ZrB in Pnma was studied in PBE, where its G-modulus equals 133.8 GPa and its modulus of elasticity equals 318 GPa.

monoclinic cadmium orthotellurate was studied in r2SCAN, where its mass per unit volume equals 7.42 g/cm3, its decomposition energy ΔEd (compound minus competing phases) equals 10 meV atom⁻¹ and its crystal binding energy relative to isolated atoms equals 3.56 eV/atom.

Within r2SCAN, LiMn4Al8 in I4/mmm, no. 139 is found to have a volume of 15 A^3/atom.

MgTi2Ag2 in I4/mmm, no. 139 was studied in r2SCAN, where its mass per unit volume equals 6.39 g/cm3, its decomposition energy ΔEd (compound minus competing phases) equals 19 meV atom⁻¹, its crystal binding energy relative to isolated atoms equals 3.46 eV/atom and its electronic DOS g(EF) equals 0.37 per eV per atom.

AuTaCl7 in P1 was studied in HSE06, where its calculated smallest direct band-gap energy Eg,dir equals 2.29 eV.

Within PBE, BiCrTeO6 in P-31c is found to have a mass per unit volume of 6.75 g/cm3, a decomposition energy ΔEd (compound minus competing phases) of 29 meV atom⁻¹ and a crystal binding energy relative to isolated atoms of 4.46 eV/atom.

V7O12 in P-1, no. 2 was studied in r²SCAN+U, where its formation energy per atom equals -2.5 eV/atom.

Cs2PtP2 in Cmcm, no. 63 (gap: HSE06, wavelength: 589, thickness: 500) was studied in r²SCAN+rVV10, where its calculated Kane parameter Ep for the transition across the lowest direct bandgap equals 0.10 eV.